Simulation summary

Within DFT-r2SCAN, HfCrSc₂S₆ (No. 146) is found to have an electron effective mass mn* (density of states) of 5.3 m₀, a conduction band effective density of states Nc at room temperature of 3.1e+20 cm^-3, a separation between the lowest conduction band and the next one of the same spin of 0.18 eV, a hole mass of 4.8 m₀, a m*_DOS,h of 7.2 m₀ and an effective density of states in the valence band at room temperature of 4.8e+20 cm^-3.